DFT results

amorphous In-Ga-Zn oxide (In:Ga:Zn = 3:2:1), In atom (bonded to 6 O; 3.02 Å from the defect) at interstitial H (charge -1; as a hydroxyl; nearest metals Ga at 2.3 Å, In at 2.5 Å, Ga at 2.5 Å, In at 2.6 Å and In at 2.9 Å) by LAK on r2SCAN geometries (remark: such values missed their lab check, which had only other elements; a learned potential made the glass; metals trap two of the electrons, and in HSE06 such forms are almost never as stable as charge +1; includes a lasting rearrangement of the glass; the sign means little, as η is near 1) -> ¹¹⁵In C_Q 109 MHz
amorphous ternary oxide containing indium and gallium in a mole ratio of 2 to 1, In atom (bonded to 6 O; 3.89 Å from the defect) at an O vacancy with one H 4.3 Å away (charge -1; as H on metal; the missing O was bonded to 2 In and 1 Ga; the metals nearest to the vacant site are In at 1.8 Å, In at 2.0 Å, In at 2.2 Å, In at 2.3 Å and In at 3.8 Å) by LAK on r2SCAN geometries (remark: such values missed their lab check, which had only other elements; a learned potential made the glass; it may ionize in a larger cell; metals trap two of the electrons, and in HSE06 such forms are almost never as stable as charge +1) -> ¹¹⁵In C_Q -174 MHz
amorphous ternary oxide containing indium and zinc in a mole ratio of 5 to 1, In atom (bonded to 6 O; 2.97 Å from the defect) at an O vacancy holding two H (charge +2; as one H on metal and a hydroxyl; the missing O was bonded to 3 In; nearest metals In at 1.9 Å, In at 2.2 Å, In at 2.7 Å, In at 3.1 Å and In at 3.3 Å) by r²SCAN (remark: such values missed their lab check, which had only other elements; a learned potential made the glass) -> ¹¹⁵In C_Q -366 MHz, quadrupolar asymmetry parameter ηQ 0.43
amorphous In-Zn oxide (In:Zn = 2:1), In atom (bonded to 6 O; 3.90 Å from the defect) at an O vacancy holding one H (charge -1; as H on metal; the missing O was bonded to 2 In and 2 Zn; nearest metals Zn at 2.1 Å, Zn at 2.2 Å, In at 2.5 Å, In at 2.5 Å and In at 3.2 Å) by LAK on r2SCAN geometries (remark: such values missed their lab check, which had only other elements; a learned potential made the glass; the structure isn't a minimum in HSE06; it may ionize in a larger cell; metals trap two of the electrons, and in HSE06 such forms are almost never as stable as charge +1; includes a lasting rearrangement of the glass) -> ¹¹⁵In C_Q 183 MHz